DFT results

Pt2Cu2Al (I4/mmm) by PBEsol (remark: doubtful: it includes the strain energy of another functional's geometry) → E_form -0.51 eV/atom